Calculated properties

When stannite-type CuMn2InSe4 in No. 121 is calculated with DFT-LDA, the largest local magnetic moment (spin contribution) is 4.547 Bohr magnetons.
When BaCu3O4 in Cmmm (+3% uniaxial strain along [001]) is calculated with HSE06 hybrid DFT (remark: doubtful), the largest local magnetic moment (spin contribution) is 0.645 Bohr magnetons.
We ran TASK on GdCuO2 in No. 194 and found that its largest local magnetic moment (spin contribution) is 6.737 Bohr magnetons.
When Ba2HfMnO6 in No. 225 is calculated with r2SCAN+rVV10 (remark: not the ground state), the largest local magnetic moment (spin contribution) is 2.623 Bohr magnetons.
We ran DFT-LDA on TiVBr6 in No. 162 and found that its largest local magnetic moment (spin contribution) is 2.037 Bohr magnetons.
We ran PBEsol+SOC on HoCo3B2 in P6/mmm and found that its largest local magnetic moment (spin contribution) is 3.589 Bohr magnetons. When HoCo3B2 (phase not stated) is measured, the ordered moment is 5.08 μB (for Ho, 4.5 K, neutron diffraction).
When MnZnCl2 in No. 12 (on the lattice of MnHgCl2) is calculated with PBEsol+SOC, the largest local magnetic moment (spin contribution) is 4.352 Bohr magnetons and the maximum magnitude of the site-projected orbital moment is 0.005 Bohr magnetons.
We ran HSE06 hybrid DFT on Cs2KMoBrF5 in No. 107 and found that its largest local magnetic moment (spin contribution) is 1.981 Bohr magnetons.
When La2FeAlO6 in No. 87 (+3% biaxial strain in the (001) plane) is calculated with HISS (remark: not the ground state), the largest local magnetic moment (spin contribution) is 4.188 Bohr magnetons, the strain energy E_s is 20.46 meV/atom and the mean biaxial stress (tension positive) is 9.070 GPa.
When FeAsS4 in No. 12 is calculated with MS-PBEl (remark: not the ground state), the largest local magnetic moment (spin contribution) is 1.048 Bohr magnetons.
We ran AM05 on LiRuBr4 in No. 82 (remark: doubtful: a missing or small moment may come from starting with too little spin, or none) and found that its largest local magnetic moment (spin contribution) is 0.738 Bohr magnetons.
We ran DFT-LDA on AgMnInS3 in P1 and found that its largest local magnetic moment (spin contribution) is 3.848 Bohr magnetons.